When an N atom (bonded to 2 C and Hf; N-C 1.44 to 1.46 Å, N-Hf 2.04 Å) of intact adsorbed Hf(NMe2)4 on hydroxylated ($\bar{1}$11) facet of m-HfO$_{2}$ bearing 2.3 terminal and 2.3 bridging OH groups plus 2.3 adsorbed H$_{2}$O per nm² (at a coverage of 0.76/nm²) is calculated with HSE06 ΔSCF on r2SCAN+rVV10 geometries (remark: its lab check passed, but had no case like this; at best metastable, as a reacted form is lower; a bond of the surface opens), the N 1s core-level binding energy (CLBE, from the surface's pre-adsorption vacuum level, aligned to one measured peak) is 402.42 eV. When a surface N atom (bonded to H and Si, and to V of the adsorbate; donating an H bond to N; level with the adsorbate-free surface's top heavy atom) beside the adsorbed product of the step N-H* + VO(OiPr)3 → N-VO(OiPr)2* + iPrOH on β-Si$_{3}$N$_{4}$(0001) surface with 6.0 NH$_{2}$ and 6.0 NH groups per nm² (at a coverage of 0.67/nm²) is calculated with PBEsol ΔSCF on r2SCAN+rVV10 geometries (remark: its lab check passed, but had no case like this; the product may have lower forms), the N 1s core-level binding energy (CLBE, from the surface's pre-adsorption vacuum level, aligned to one measured peak) is 401.09 eV and the N 1s binding energy shift relative to the substrate peak is 0.54 eV. When an N atom (in C8H24HfN4; bonded to 2 C and Hf, and to Ge of the surface) of reacted Hf(NMe2)4 (turned into C8H24ClHfN4 (with Cl from the slab, on Ge)) on dimerized Ge(100) (2×1) with a monolayer of Cl, one on each dimer atom (at a coverage of 0.78/nm²) is calculated with HSE06 ΔSCF on r2SCAN+rVV10 geometries (remark: its lab check passed, but had no case like this; other products may be lower), the N 1s core-level binding energy (CLBE, from the surface's pre-adsorption vacuum level, aligned to one measured peak) is 404.44 eV.